First-principles data

formula & space group & theory & crystallographic density Dx [g cm⁻³] & energy above the convex hull of competing phases [meV per atom] & crystal binding energy relative to isolated atoms [eV/atom] & DOS at the Fermi level [per eV per atom] \\
\hline
Ti3RhS6 & R-3 & r²SCAN & 4.22 & -7 & 5.13 & 0.52 \\